First-principles data

Q: What does r²SCAN+U give for 2H-CoO3Sr?
A: The cobalt 3d occupation number per atom is 6.9, the centre of gravity of the occupied Co 3d states with respect to the top of the valence band is -3.77 eV, the oxygen 2p occupation number per atom is 5.0 and the centre of gravity of the occupied O 2p states with respect to the top of the valence band is -2.70 eV.